Simulation summary

BiSeCl [C2/m] was studied in r2SCAN+D4 (remark: without LO-TO splitting), where its highest optical phonon frequency at Γ equals 190 cm-1.